- SrAuF₅ (strontium gold fluoride) in P-1, no. 2: PBEsol (remark: doubtful) softest optical mode frequency at q = 0 (negative if unstable) 37.44 cm-1
- CaCdCu in P4/nmm: MACE-MPA-0 (machine-learned potential) softest optical mode frequency at q = 0 (negative if unstable) 75.84 cm-1
- Sc-Au-Ga compound Sc₂AuGa₃ in P3m1, no. 156: PBEsol softest optical mode frequency at q = 0 (negative if unstable) 96.16 cm-1, phonon-limited in-plane resistivity ρab at room temperature 24.83 uOhm cm, ρph(300 K) along c 69.59 uOhm cm, electron-phonon coupling parameter 0.168, average distance an electron travels between collisions at room temperature 11.68 nm
- Mg₃Se₂Te in Imm2, no. 44: r2SCAN softest optical mode frequency at q = 0 (negative if unstable) 62.90 cm-1
- ordered AgTe₀.₂₅S₁.₇₅ in P1, no. 1, +3.6% biaxial strain in the (001) plane: r2SCAN softest optical mode frequency at q = 0 (negative if unstable) 26.73 cm-1, relative permittivity εr (electronic contribution, averaged over directions) 6.988, static refractive index n(0) averaged over directions 2.643
- ordered Ge₀.₅Si₅.₅C in R3m, no. 160, -2.4% uniaxial strain along [0001], other dimensions held: SevenNet-0 (machine-learned potential) softest optical mode frequency at q = 0 (negative if unstable) 51.52 cm-1
- KBa₂BiO (potassium barium bismuth oxide) in P4/mmm, no. 123: r2SCAN softest optical mode frequency at q = 0 (negative if unstable) 40.84 cm-1
- NbC in Pm-3m: SevenNet-0 (machine-learned potential) softest optical mode frequency at q = 0 (negative if unstable) 130.3 cm-1
- CoIrGe₂ (cobalt iridium germanide) in Pmn2₁, no. 31, +2% uniaxial strain along [010]: PET-MAD-S 1.6 (machine-learned potential) softest optical mode frequency at q = 0 (negative if unstable) 90.11 cm-1
- Pb₃Cd₂S₃Te₂ in R3m, no. 160: MACE-MPA-0 (machine-learned potential) softest optical mode frequency at q = 0 (negative if unstable) 26.57 cm-1
- osmium disilicide in P4/mmm, no. 123: HSE06 softest optical mode frequency at q = 0 (negative if unstable) 167.3 cm-1
- Li₄CaN₂ (lithium calcium nitride) in I4₁/amd, no. 141: PBEsol softest optical mode frequency at q = 0 (negative if unstable) 99.16 cm-1, relative permittivity εr (electronic contribution, averaged over directions) 6.114, average lattice thermal conductivity at room temperature 6.485 W/(m K), lattice thermal conductivity κ⊥ (normal to c) at room temperature 7.937 W/(m K), κL,c(300 K) 3.582 W/(m K), mean phonon thermal conductivity κph at room temperature, excluding phonon-isotope scattering 6.659 W/(m K)
- Sn3Ge5 in Pmm2: PBEsol softest optical mode frequency at q = 0 (negative if unstable) 42.42 cm-1
- Ge₃S₂Se in Immm, no. 71: PET-MAD-S 1.6 (machine-learned potential) softest optical mode frequency at q = 0 (negative if unstable) -147.0 cm-1
- TiTa2N in P4/nmm: PET-OMAD-S (machine-learned potential) softest optical mode frequency at q = 0 (negative if unstable) 69.86 cm-1
- In3Ga3SSe5 in Cm: r²SCAN+D3(BJ) softest optical mode frequency at q = 0 (negative if unstable) 46.66 cm-1